Computed values

Calculations on C2H3KS3 (P21/c) with r2SCAN+rVV10 yield a mean Bader atomic volume of potassium of 21.2 Å³, a mean Bader atomic volume of carbon of 11.4 Å³, a mean Bader atomic volume of hydrogen of 6.5 Å³ and a mean Bader atomic volume of sulfur of 30.5 Å³.